Calculated properties

La2PdNiBi2 (P-6m2) by HSE06 => formation energy -0.97 eV/atom
Mn2Co4AlSn (R-3m) by PET-OMat-S (machine-learned potential) => formation energy -0.24 eV/atom
TiPd (P4/nmm) by r²SCAN => formation energy -0.54 eV/atom
V5W3Pd4 (I4mm), I4mm order with 67% unlike pairs by optB88-vdW (remark: doubtful: it includes the strain energy of another functional's geometry) => formation energy -0.08 eV/atom
MoCu3Co2 (P-6m2) by LAK (remark: doubtful: it includes the strain energy of another functional's geometry) => formation energy 0.25 eV/atom
Mn2Cu3Al (P4mm) by GGA-PBEsol => formation energy 0.07 eV/atom
InAl2P2As (P3m1) by r²SCAN => formation energy -0.55 eV/atom
LiVPtCd (F-43m) by RPA@r2SCAN => formation energy -0.27 eV/atom
AgCuAuSn (Pmmm) by SG4 => formation energy -0.05 eV/atom
Li5RhO4 (C2/m) by r²SCAN => formation energy -1.78 eV/atom
Sc5Ni (C2/m) by HSE06 (remark: doubtful: it includes the strain energy of another functional's geometry) => formation energy -0.14 eV/atom
Sc2SiSe (R-3m) by MACE-MPA-0 (machine-learned potential) => formation energy -1.18 eV/atom